La4Te7 in P-42m by r2SCAN+rVV10 -> worst-axis resistivity scaling figure of merit ρ0 × λ 591 ×10⁻¹⁶ Ω m²
KTlUO4 in I4mm by hybrid DFT (HSE06) -> theoretical energy band gap 3.7 eV
Ca3O6RhY in R-3c by DFT (r2SCAN) -> closest Rh–O contact distance 2.06 Å, closest Y–O contact distance 2.26 Å, closest Ca–O contact distance 2.38 Å
LiRhF6 in R-3 by DFT (r2SCAN) -> mean Bader atomic volume of lithium 3.0 Å3, mean Bader atomic volume of rhodium 9.5 Å3, mean Bader atomic volume of fluorine 13.9 Å3